Calculated properties

1. Bi2InY, (110) slab, ≈9 Å thick, Y → Sc substitution at the outermost Y sites: DFT (LDA) computed bandgap energy 0.00 eV
2. BaAgGa3 in I4mm, (100) surface, 4.5 Å film: DFT-HSE06 computed bandgap energy 0.00 eV
3. Rb2Sb2Zr in Ibam: DFT-PBEsol computed bandgap energy 0.32 eV
4. (100)-oriented ordered Ge0.25Si0.75 surface in Pmmn, d_slab = 9.7 Å, hydrogen termination: HISS computed bandgap energy 1.99 eV
5. Pd2Zn3Al2 in C2/m, (001) surface, 12.6 Å film: DFT-HSE06 computed bandgap energy 0.00 eV
6. AlIrRuZr in F-43m: HSEsol computed bandgap energy 0.68 eV
7. (001)-oriented Ca2MgO3 surface in Immm, 4.9-Å-thick slab: GW (G0W0@PBEsol) computed bandgap energy 3.28 eV
8. HfS9SeSn4 in Cm, two-dimensional (2D) nanosheet, 2L: HSEsol computed bandgap energy 1.35 eV
9. (100)-oriented CaCu2GeSe4 surface in I-42m, 15.2-Å-thick slab: DFT (LDA) computed bandgap energy 0.72 eV
10. CuGe3As4 in Pmn21: r2SCAN+D3(BJ)-ATM computed bandgap energy 0.00 eV
11. ordered Rb2MgI0.5Cl0.5Br3 in C2/m: GW (G0W0@HSE06) computed bandgap energy 5.80 eV
12. PtS8Sn3 in R-3m: HSE06+D3 computed bandgap energy 2.04 eV